When an N dangling bond (backed by three Ga) with added H near the interface of Al2SiO5 on GaN(0001) (1.3 Å inside GaN from interface 2, Al2SiO5/GaN on the (000-1) N face) is calculated with r2SCAN (remark: one site in one model; a lower structure may be missing; not checked against measurements), the binding energy (positive if bound) relative to interstitial H 5.1 Å into the GaN (Fermi level at the VBM of GaN) is 2.39 eV, the binding energy (positive if bound) relative to interstitial H 5.1 Å into the GaN (Fermi level at mid-gap of GaN) is 3.22 eV and the binding energy (positive if bound) relative to interstitial H 5.1 Å into the GaN (Fermi level at the CBM of GaN) is 2.83 eV.